Calculated properties

Calculations on the (101) surface of BaIr2B2 in I4/mmm (3.7 Å film) with PBEsol yield a surface energy of 1.61 J/m².
Calculations on the (110) surface of Ir5Pt in P4/mmm (5.8 Å film) with r2SCAN+SOC yield a surface energy of 2.86 J/m².
With SCAN+rVV10, we obtain for a (100) slab of InAlS<sub>2</sub> in I4/mcm (7.8 Å thick) (remark: doubtful: it includes the strain energy of another functional's geometry) a surface energy of 0.22 J/m².
With PET-MAD-S 1.6 (machine-learned potential), we obtain for the (11-20) surface of Ti3AgS6 in R-3 (11.7 Å film) a surface energy of 0.50 J/m².
Calculations on a (100) slab of LaRuSn<sub>3</sub> in I4mm (7.1 Å thick) with PBEsol yield a surface energy of 1.06 J/m².
With PBEsol, we obtain for a (10-10) slab of RhZn<sub>2</sub>Al<sub>6</sub> in P-62m (12.3 Å thick) a surface energy of 1.06 J/m².
Calculations on a (001) slab of Ti<sub>2</sub>Ga in Cmcm (6.8 Å thick) with mBEEF (remark: doubtful: it includes the strain energy of another functional's geometry) yield a surface energy of 1.88 J/m².
With PBEsol, we obtain for the (10-10) surface of LiYbCu2P2 in P-3m1 (6.8 Å film) a surface energy of 1.72 J/m².
With optB88-vdW, we obtain for a (010) slab of Li<sub>5</sub>NBr<sub>2</sub> in Immm (12.0 Å thick) (remark: doubtful: it includes the strain energy of another functional's geometry) a surface energy of 0.52 J/m².
Calculations on a (110) slab of TiNb<sub>2</sub>Cu in P4mm (9.2 Å thick) with r2SCAN yield a surface energy of 2.11 J/m².
With HSEsol, we obtain for the (110) surface of Hf5CuZn4 in P4/mmm (9.2 Å film) (remark: doubtful: it includes the strain energy of another functional's geometry) a surface energy of 2.08 J/m².
Calculations on the (001) surface of IrSbTe in P213 (6.4 Å film) with HSE06 yield a surface energy of 1.05 J/m².
Calculations on a (001) slab of Ti<sub>4</sub>MoC<sub>4</sub> in I4/m (8.6 Å thick) with PET-OMAD-S (machine-learned potential) yield a surface energy of 1.92 J/m².
Calculations on a (100) slab of Ag<sub>5</sub>Cu<sub>3</sub> in C2/m (13.5 Å thick) with MEAM (force field) yield a surface energy of 0.97 J/m².
Calculations on the (110) surface of CdSnHg2Se4 in Pmn21 (11.4 Å film) with r2SCAN yield a surface energy of 0.09 J/m².
With optB88-vdW, we obtain for the (11-20) surface of AgInSn in R3m (6.7 Å film) (remark: doubtful: it includes the strain energy of another functional's geometry) a surface energy of 0.43 J/m².